Q: What does r2SCAN+rVV10 give for Cu2WS4 in P-42m?
A: The G is 19.1 GPa, the Young's modulus (Y) is 47.2 GPa, the Poisson's ratio σ is 0.23, the ρ_calc is 4.85 g/cm³, the bulk modulus under hydrostatic loading is 22.9 GPa and the universal elastic anisotropy index is 3.6.

Task: estimate the r²SCAN result for BaPt3P2 in C2/m.
Answer: G 31.3 GPa, Young's modulus (Y) 86.0 GPa, Poisson's ratio σ 0.37, ρ_calc 10.7 g/cm³, bulk modulus under hydrostatic loading 104 GPa and universal elastic anisotropy index 12

Task: estimate the r2SCAN+rVV10 result for CaY6Se8 in Fm-3m.
Answer: G 44.7 GPa, Young's modulus (Y) 112 GPa, Poisson's ratio σ 0.25, ρ_calc 5.32 g/cm³, bulk modulus under hydrostatic loading 74.1 GPa and universal elastic anisotropy index 1.3

Q: What does r²SCAN give for TaRh8 in I4/mmm?
A: The G is 150 GPa, the Young's modulus (Y) is 382 GPa, the Poisson's ratio σ is 0.27, the ρ_calc is 13.1 g/cm³, the bulk modulus under hydrostatic loading is 277 GPa and the universal elastic anisotropy index is 0.41.

Task: estimate the r²SCAN result for Zr3Ni2PtZn3 in P-62m.
Answer: G 50.8 GPa, Young's modulus (Y) 137 GPa, Poisson's ratio σ 0.35, ρ_calc 8.96 g/cm³, bulk modulus under hydrostatic loading 147 GPa and universal elastic anisotropy index 0.87

Task: estimate the r2SCAN+rVV10 result for Sn4As2P in I-42m.
Answer: G 6.1 GPa, Young's modulus (Y) 17.6 GPa, Poisson's ratio σ 0.43, ρ_calc 5.64 g/cm³, bulk modulus under hydrostatic loading 38.5 GPa and universal elastic anisotropy index 2.5

Q: What does r²SCAN give for Y3CrPt12 in P4/mmm?
A: The G is 75.1 GPa, the Young's modulus (Y) is 200 GPa, the Poisson's ratio σ is 0.33, the ρ_calc is 16.6 g/cm³, the bulk modulus under hydrostatic loading is 196 GPa and the universal elastic anisotropy index is 0.29.

Q: What does r²SCAN give for Zn2SnS4 in P-42m?
A: The G is 28.2 GPa, the Young's modulus (Y) is 71.0 GPa, the Poisson's ratio σ is 0.26, the ρ_calc is 4.02 g/cm³, the bulk modulus under hydrostatic loading is 49.2 GPa and the universal elastic anisotropy index is 1.2.